Calculated properties

AlN [P6_3mc], ordered alloy formed by replacing 1 out of every 8 N atoms with O, Al8N7O ordered on the wurtzite lattice, uncharged cell, space group Cm (No. 8) | DFT (r2SCAN) (remark: good to about 1 Å³) | misfit volume per O solute atom with respect to the pure host: 3.1 Å3